Calculated properties

When Fe5CoNi2B8 [Pm] ([100] axis strained uniaxially by +1%) is calculated with MACE-MPA-0 (machine-learned potential), the energy relative to the unstrained cell is 0.469 meV/atom and the uniaxial stress, positive in tension is 1.905 GPa.
We ran vdW-DF-cx on wurtzite zinc selenide (under biaxial strain of +1% in the (0001) plane) and found that its energy relative to the unstrained cell is 1.783 meV/atom and its mean in-plane stress, positive in tension is 1.083 GPa.
We ran GFN1-xTB (tight binding) on GaAlAs2 [P3m1] (-0.75% biaxial strain in the (0001) plane) and found that its energy relative to the unstrained cell is 1.087 meV/atom and its mean in-plane stress, positive in tension is -1.022 GPa.
We ran MEAM (force field) on CoNi2Al3 [P4/mmm] (shear strain of +4.5% between the [100] and [001] directions) and found that its energy relative to the unstrained cell is 9.111 meV/atom and its shear stress is 5.463 GPa.
We ran PET-MAD-S 1.6 (machine-learned potential) on Ti8Si5Ge3 [P2/m] (+4.5% (001) biaxial strain, out-of-plane dimension fixed) and found that its energy relative to the unstrained cell is 44.58 meV/atom and its mean in-plane stress, positive in tension is 9.359 GPa.
When thiospinel ZnCo2S4 (under biaxial strain of +2.4% in the (110) plane) is calculated with PET-OMAD-S (machine-learned potential), the energy relative to the unstrained cell is 10.52 meV/atom and the mean in-plane stress, positive in tension is 4.530 GPa.
We ran GFN1-xTB (tight binding) on In2Al3As5 [R3m] (under biaxial strain of +1% in the (0001) plane) and found that its energy relative to the unstrained cell is 1.350 meV/atom and its mean in-plane stress, positive in tension is 0.912 GPa.
When rocksalt silver bromide [Fm-3m] (under biaxial strain of -0.5% in the (111) plane) is calculated with PBEsol, the energy relative to the unstrained cell is 0.127 meV/atom and the mean in-plane stress, positive in tension is -0.177 GPa.
When Hf2WTaO8 [Cmmm] (under biaxial strain of -1% in the (001) plane) is calculated with SevenNet-l3i5 (machine-learned potential), the energy relative to the unstrained cell is 2.697 meV/atom and the mean in-plane stress, positive in tension is -3.441 GPa.
When BaSrHf2O6 [P4/mmm] (under biaxial strain of +3% in the (001) plane) is calculated with PET-OMat-S (machine-learned potential), the energy relative to the unstrained cell is 26.78 meV/atom and the mean in-plane stress, positive in tension is 9.232 GPa.
When HfZr3O8 [Amm2] (under biaxial strain of -3% in the (001) plane) is calculated with PBEsol, the energy relative to the unstrained cell is 38.74 meV/atom and the mean in-plane stress, positive in tension is -19.10 GPa.
We ran EAM (force field) on Ti3Pt2CuAl6 [Imm2] (under biaxial strain of +3% in the (010) plane) and found that its energy relative to the unstrained cell is 7.747 meV/atom and its mean in-plane stress, positive in tension is 2.223 GPa.
We ran LDA on Si7C4Ge3 [Imm2] (under biaxial strain of -3.6% in the (001) plane) (remark: doubtful) and found that its energy relative to the unstrained cell is 28.22 meV/atom.
We ran PBE on Ge15Si [P3m1] (+2.4% biaxial strain in the (0001) plane) (remark: doubtful) and found that its energy relative to the unstrained cell is 11.82 meV/atom.
When PbSiAs2 [R3m] (+1.5% biaxial strain in the (0001) plane) is calculated with LDA, the energy relative to the unstrained cell is 2.082 meV/atom and the mean in-plane stress, positive in tension is 0.955 GPa.
When GeSi13 [R3m] (+3.6% (0001) biaxial strain, out-of-plane dimension fixed) is calculated with PBEsol, the energy relative to the unstrained cell is 35.01 meV/atom and the mean in-plane stress, positive in tension is 7.143 GPa.